Calculated properties

When an Y-on-Hf substitution next to a H interstitial in hafnon (hafnium silicate) (charge -1, spin 1/2, about C1 symmetry, nucleus: H with 2 Si at 1.87 to 1.97 Å, 4 O at 1.90 to 2.11 Å and 1 Y at 2.71 Å, part of the defect and with the most spin) is calculated with HSE06 (remark: this charge is never the stable one), the isotropic hyperfine constant a of the ¹H nucleus is 1233 MHz, the ¹H dipolar hyperfine coupling T (A∥ = a_iso + 2T) is -4.40 MHz, the Voronoi spin population of the atom is 0.597 electrons, the l = 0 projected spin population in the atom's PAW sphere is 0.322 electrons and the integrated p spin density inside the atomic PAW sphere is 0.002 electrons. We ran r2SCAN on an O atom (bonded to 1 In, 1 Ga and 1 Zn; to 2 In, 1 Ga and 1 Zn without the defect; 3.68 Å from the defect) at interstitial H (charge -1; as a hydroxyl; nearest metals Zn at 2.5 Å, Ga at 2.5 Å, Ga at 2.6 Å, Zn at 2.9 Å and Ga at 3.1 Å) in amorphous 1:2:1 indium-gallium-zinc oxide (remark: such values missed their lab check; a learned potential made the glass; it may ionize in a larger cell; metals trap two of the electrons, and in HSE06 such forms are almost never as stable as charge +1; includes a lasting rearrangement of the glass) and found that its ¹⁷O quadrupole coupling constant (C_Q) is 5.92 MHz and its electric field gradient asymmetry parameter is 0.64. We ran ωB97M-V/SMD//B3LYP-D4 on the second transition state in the aqueous cleavage of the Sn-O bond of Sn(OH)3-OGa(OH)2(H2O) (a cluster model of an oxide of In, Ga, Zn or Sn, such as IGZO or ITO) by HF with H3O⁺ (3 further explicit waters, etchant at 1 mol/L, its parts already together, a path on which the metal first binds the new group; at this point: 2 H transfers) and found that its Sn-O WBO (bond to leaving group) is 0.19. When an H atom (neighbours Ga at 1.61 Å (which has 3 O), Ga at 2.03 Å (4 O); nearest O at 2.61 and 2.63 Å) at an O vacancy holding one H (charge 0; as H on metal; the missing O was bonded to 3 Ga; nearest metals Ga at 2.0 Å, Ga at 2.0 Å, Ga at 2.1 Å, Ga at 3.2 Å and Ga at 3.4 Å) in amorphous GaZnO_x (Ga/Zn = 5/1) is calculated with LAK on r²SCAN geometries (remark: a learned potential made the glass; it may ionize in a larger cell; this form is never the stable one in HSE06), the site-projected s spin magnetisation (PAW sphere) is 0.006 electrons. We ran HSE06 on a Mg-on-Al substitution next to a Zr-on-Al substitution in wurtzite aluminum nitride (charge +1, spin 1/2, about Cs symmetry, nucleus: Al with 4 N at 1.87 to 1.91 Å, 1.91 Å from the atom with the most spin, mean of 2 alike) (remark: the isotropic part lacks core polarization) and found that its ²⁷Al isotropic hyperfine coupling constant is -26.6 MHz and its ²⁷Al dipolar hyperfine coupling b (A_∥ = a_iso + 2b) is 1.05 MHz. We ran transition-state theory on r²SCAN+rVV10 on the reaction Al-O + H2 → Al-H + H-O of one molecule with one Al-O bond in non-crystalline Al2SiO5 (one bond chosen as representative, 1.76 Å long, coordination 4 O at the attacked Al and 3 Al at the leaving O, angles to the bond at that O 114° and 128°) (remark: not checked against measurements; a learned potential made the glass; the search is unsure in glasses with a metal; rough, as the saddle's unstable mode wasn't resolved; the attacked bond doesn't fully break; a higher saddle may lie on the way; no tunnelling or back reaction) and found that its log10 of the rate constant in s⁻¹ from the pre-reaction complex at 400 °C is -7.5, its decadic logarithm of the rate in s⁻¹, normalised per bond, with the dissolved molecules in equilibrium with 1 bar of gas at 400 °C is -13.3, its log10 of the rate constant in s⁻¹ from the pre-reaction complex at 900 °C is 0.5 and its decadic logarithm of the rate in s⁻¹, normalised per bond, with the dissolved molecules in equilibrium with 1 bar of gas at 900 °C is -5.0. We ran rev-vdW-DF2//r²SCAN+rVV10 on the removal of one surface atom as CF4(g) on diamond(111), with one H on each top C atom, after replacing 4.6 H per nm² by F (in-plane supercell area: 0.88 nm2) (remark: not checked against measurements; an upper bound; its electronic state is in doubt) and found that its lowest removal energy found among the sites, with any ligands supplied by the surface is 10.44 eV. We ran r²SCAN ΔSCF on HSE06 geometries on an O atom (bonded to 2 Ge at 1.74 to 1.76 Å with an angle of 151°; 3.0 Å from the defect's centre; 1.3 Å into the amorphous GeO2 from the interface) at an O vacancy (charge 0; 0.1 Å into the amorphous GeO2 from the interface) in a stack of GeO2/Ge(001) interface (remark: atoms' shifts narrowly missed their lab check; one small model of the interface) and found that its O 1s core-level shift with respect to the mean binding energy in the interior of a-GeO2 without the defect is -0.70 eV. We ran r2SCAN on a free-standing 1.96 nm thick (111) film of Al2Sc (Fd-3m) (17 atomic layers, both faces Al-terminated and cut 1.64 Å above the next Sc layer, 300 K, current along [10-1]) (remark: not checked against measurements) and found that its ballistic conductance per unit width at E − E_F = -0.2 eV is 13.2 G₀/nm, its ballistic conductance per unit width at E − E_F = -0.1 eV is 12.2 G₀/nm, its ballistic conductance per unit width at E − E_F = +0.1 eV is 9.14 G₀/nm and its ballistic conductance per unit width at E − E_F = +0.2 eV is 9.35 G₀/nm. We ran harmonic transition-state theory on rev-vdW-DF2 on the reaction RhCp(CO)2* → Rh(cyclo[CCHCHCHCH])(CO)2* + H* on Rh(211) precovered with 11.2 H per nm² (periodic surface cell of 1.78 square nanometres) (remark: this method missed its lab check on clean surfaces' barriers; an adsorbate's ring lies on the surface, and has nearly left its metal; the barrier may be too low, as DFT didn't follow the whole path; DFT didn't follow the whole path; the saddle is mainly another motion than the bond's breaking; may be too fast, as any rise to the separated fragments isn't counted) and found that its base-10 logarithm of the forward reaction rate constant in s⁻¹ at 200 °C is 6.1, its base-10 logarithm of the forward reaction rate constant in s⁻¹ at 300 °C is 7.4 and its base-10 logarithm of the forward reaction rate constant in s⁻¹ at 400 °C is 8.3. We ran r²SCAN+rVV10 on (Ca, Ta)-codoped t-Hf0.5Zr0.5O2 (P42/nmc) with dopants on 6.25% and 12.5% of cation sites, respectively (fully relaxed, single Hf13Zr13Ta4Ca2O64 SQS) (remark: the tetragonal cell is distorted, and is tetragonal only on average) and found that its effective coordination number (ECN) of Ca is 7.6, its mean bond length around Ca is 2.353 Å, its effective coordination number (ECN) of O is 3.0 and its mean bond length around O is 2.110 Å. We ran rev-vdW-DF2 on the reaction Hf(cyclo[C(CH2)CHCHCHCH])* → Hf* + cyclo[C(CH2)CHCHCHCH]* on Hf/N-terminated HfN(100) (remark: this method puts whole depositions too far uphill) and found that its ΔE_rxn (species adsorbed separately) is 1.19 eV. When an ordered monolayer of the phosphonic acid C10H6F17O3P (R-PO(OH)2 → RPO3H* + H*, R = 1H,1H,2H,2H-perfluorodecyl, H* on a surface anion) on clean β-Ga2O3(010) slab is calculated with r²SCAN+rVV10 on rev-vdW-DF2 geometries (remark: this kind of calculation missed its lab check; at one density or more, protons moved, so the layer isn't quite the equation's product; at one density or more, includes a rearrangement of the surface), the packing density with the lower energy per molecule (1.46 vs. 2.91) is 1.46 molecules/nm². We ran RPBE on a lone Pt adatom on 1.5% biaxially compressed Mo(110) (remark: not checked against measurements) and found that its activation energy for adatom hopping along the easiest direction is 0.508 eV. When a Ga atom (with a share of the trapped electrons; neighbours O at 1.92, 1.93 and 1.94 Å; nearest metal Zn at 2.49 Å; 1.62 Å from the defect) at an O vacancy holding one H (charge -1; as H on metal; the missing O was bonded to 1 Ga and 2 Zn; nearest metals Ga at 1.6 Å, Zn at 1.7 Å, Zn at 2.3 Å, Zn at 3.1 Å and Zn at 3.2 Å) in amorphous 1:1:4 indium-gallium-zinc oxide is calculated with r²SCAN ΔSCF (remark: not checked against measurements; a learned potential made the glass; metals trap two of the electrons, and in HSE06 such forms are almost never as stable as charge +1; without the cell's charged background, about 0.2 eV higher per unit of positive charge), the gallium 2p core-level binding energy minus its mean value in the film without defects is -0.41 eV. We ran r2SCAN on Mg diffusing by the vacancy mechanism in titanium disilicide (TiSi2) (#63) (substituting for Si, with an Si vacancy partner, cell setting a < c < b) (remark: not checked against measurements; activation energies built on it missed their lab check) and found that its E_m along [100] is 0.71 eV, its in-plane (010) migration barrier, upper bound is 0.76 eV, its upper bound on the migration barrier for three-dimensional diffusion is 1.96 eV and its highest saddle-point energy for solute jumps, relative to the most stable solute–vacancy pair is 0.05 eV. We ran HSE06 on Ag on Al's site in MgAl2O4 spinel (Fd-3m) (remark: this charge state isn't settled) and found that its nearest-neighbor Ag-O distance (charge state +2) is 1.96 Å, its displacement of Ag from the lattice site in charge state +2 is 0.01 Å, its nearest-neighbor Ag-O distance (charge state +1) is 1.98 Å, its displacement of Ag from the lattice site in charge state +1 is 0.01 Å, its nearest-neighbor Ag-O distance (charge state 0) is 2.10 Å and its displacement of Ag from the lattice site in charge state 0 is 0.00 Å. When rhombohedral (R3m) InGaZnO4 in which 6.25% of the Zn is replaced by Ta ([Ta] = 7.7×10²⁰ cm⁻³) (crystalline, Ga and Zn in distinct layers, ordered neutral dopants, lattice constants fixed at pristine r2SCAN values, dopant site symmetry m, SOC neglected) is calculated with r2SCAN (remark: not checked against measurements), the dopant scattering strength for electrons 1.09 eV from the band edge at scattering vector 0.60 Å⁻¹, as rms matrix element times cell volume is 27 eV Å³. We ran transition-state theory on r²SCAN+rVV10 on a single Cr adatom at a close-packed step of Al(100) (remark: this method missed its lab check on barriers) and found that its k_edge per path for hopping along the step foot (T = 25 °C) is 6e+06 s⁻¹, its k_edge per path for hopping along the step foot (T = 100 °C) is 8.8e+07 s⁻¹, its k_edge per path for hopping along the step foot (T = 250 °C) is 1.9e+09 s⁻¹ and its k_edge per path for hopping along the step foot (T = 400 °C) is 1e+10 s⁻¹. We ran r²SCAN+rVV10 on a Cl atom (bonded to Si, and to Ni of the surface) of intact adsorbed SiCl2 on clean NiSi(010) (Pnma setting, b the shortest axis) (0.89 nm⁻² coverage) (remark: the thin slab distorts; the surface is metastable, as it has a lower form; at best metastable, as a reacted form is lower) and found that its length of the Cl–Si bond is 2.15 Å, its chlorine–nickel bond distance to the surface is 2.47 Å and its z coordinate relative to the highest non-hydrogen atom of the slab without adsorbate is 2.3 Å. When a Zn-on-Bi substitution in paraguanajuatite (bismuth selenide) is calculated with r²SCAN+rVV10, the QTAIM charge of the Zn atom with the defect in the -1 charge state is 0.79 e. We ran r2SCAN on an O atom (bonded to 4 Zn; 2.86 Å from the defect) at an O vacancy holding one H (charge +1; as H on metal; the missing O was bonded to 2 In and 2 Zn; nearest metals Zn at 2.0 Å, In at 2.2 Å, Zn at 2.3 Å, In at 2.4 Å and In at 2.8 Å) in amorphous InZnO_x (In/Zn = 1/5) (remark: not checked against measurements; a learned potential made the glass; without the cell's charged background, about 0.2 eV higher per unit of positive charge; with the core hole its sign may differ) and found that its O 1s binding energy shift in the initial-state approximation, relative to the O mean in the pristine film is 0.20 eV and its initial-state contribution to the O 1s binding energy shift, referenced to the same atom with no defect present is 0.27 eV. We ran DD-r²SCAN on Bi on In's site in zinc-blende InP (F-43m) (net spin 1 μB at charge +1 and 0 μB at charge 0) (remark: such values missed their lab check) and found that its lattice relaxation energy in charge state +1, starting from the relaxed structure of charge state 0 is 0.15 eV, its S (q = +1, from the q = 0 geometry) is 6.2, its effective mode energy in charge state +1, one-dimensional +1/0 configuration coordinate is 22 meV, its lattice relaxation energy in charge state 0, starting from the relaxed structure of charge state +1 is 0.16 eV, its S (q = 0, from the q = +1 geometry) is 6.4 and its effective mode energy in charge state 0, one-dimensional +1/0 configuration coordinate is 22 meV. We ran HSE06 on r²SCAN geometries on an In atom (bonded to 5 O; 3.45 Å from the defect) (the higher in coupling of 2 such) at an O vacancy with one H 3.7 Å away (charge -1; as H on metal; the missing O was bonded to 2 In and 1 Ga; the metals nearest to the vacant site are In at 2.0 Å, In at 2.0 Å, In at 3.4 Å, In at 3.4 Å and In at 3.5 Å) in amorphous InGaO_x (In/Ga = 3/1) (remark: such values missed their lab check, which had only other elements; a learned potential made the glass; metals trap two of the electrons, and in HSE06 such forms are almost never as stable as charge +1) and found that its ¹¹⁵In quadrupolar coupling constant C_Q is 292 MHz. When the etch step (*O)3SiF + HCl(g) → (*O)2SiClF + *OH (HCl breaking the Si-O back bond) on α-quartz SiO2(10-10) with 7.6 vicinal silanols per nm² (lateral cell size: 1.31 nm²) is calculated with transition-state theory on RPBE//r²SCAN+rVV10 (remark: r2SCAN+rVV10 missed its lab check on barriers), the log10 of the forward rate per vacant site (s⁻¹) from the gas at a reactant partial pressure of 1 Torr and 25 °C is -41.3, the log10 of the forward rate per vacant site (s⁻¹) from the gas at a reactant partial pressure of 1 Torr and 250 °C is -22.8 and the log10 of the forward rate per vacant site (s⁻¹) from the gas at a reactant partial pressure of 1 Torr and 600 °C is -12.8. When a Zn atom (bonded to 4 O; 3.50 Å from the defect) at an O vacancy (charge +2; the missing O was bonded to 1 In and 2 Zn; nearest metals Zn at 2.2 Å, In at 2.2 Å, Zn at 2.2 Å, Zn at 2.5 Å and Zn at 2.8 Å) in amorphous InZnO_x (In/Zn = 1/3) is calculated with HSE06 on r²SCAN geometries (remark: such values missed their lab check; a learned potential made the glass), the ⁶⁷Zn quadrupolar coupling constant C_Q is 21.5 MHz. When intact adsorbed SiH2I2 on clean p(2×2)-reconstructed Si0.5Ge0.5(100) surface with asymmetric dimers (0.82 nm⁻² coverage) is calculated with r²SCAN on r²SCAN+rVV10 geometries (remark: one random arrangement of the alloy; at best metastable, as a reacted form is lower), the ΔE_vac (adsorbate-covered minus adsorbate-free surface) is -0.51 eV. We ran PBEsol on HSE06 geometries on a Co-on-Y substitution in C-type yttrium oxide (charge -2, spin 1, on the Y site with 6 O at a mean 2.28 Å, about C1 symmetry, nucleus: Co with 3 O at 2.01 to 2.09 Å, part of the defect and with the most spin) (remark: not checked against measurements) and found that its cobalt-59 electric quadrupole coupling constant eQV_zz/h is 47.6 MHz. We ran ωB97M-V//r²SCAN+rVV10 on the ligand transfer F* + TiCl4 → Cl* + TiFCl3, which hands Cl to the added Zn atom (originally bonded to 5 F) on ZnF2(110) with a single ZnF2 unit added (in-plane supercell area: 1.65 nm2) (remark: not checked against measurements) and found that its binding energy of the reactant on the surface before reaction (negative if bound) is -1.68 eV, its reaction energy before product desorption, relative to the separated reactants is -1.29 eV and its energy change of reaction at infinite separation of reactants and products, using the lowest-energy form of the surface found is -0.66 eV. We ran binary-encounter-Bethe (BEB) theory on G0W0 levels//ωB97X-D3(BJ) on gaseous H3PO4 (name: phosphoric acid) (remark: not checked against measurements) and found that its total EI cross section (100 eV) is 9.80 Å², its total EI cross section (200 eV) is 8.44 Å², its total EI cross section (500 eV) is 5.28 Å² and its total EI cross section (1000 eV) is 3.28 Å². When gaseous SbH(iPr)2 (name: hydridodiisopropylantimony) is calculated with ωB97M-V//ωB97X-D3(BJ), the Sb 5p contribution to the orbital from which the electron is removed in vertical ionisation is 61 %, the C 2p contribution to the orbital from which the electron is removed in vertical ionisation is 19 %, the Sb 5s contribution to the orbital from which the electron is removed in vertical ionisation is 11 %, the H 1s contribution to the orbital from which the electron is removed in vertical ionisation is 7 % and the r_rms (ionized orbital, vertical ionization) is 2.0 Å. We ran r²SCAN+rVV10 on PDMAT on a bare Cu(100) slab (non-dissociative adsorption, θ = 0.99 nm⁻²) and found that its Bader net charge on the adsorbed molecule or its fragments is -0.03 e and its adsorption-induced work function change is -1.24 eV.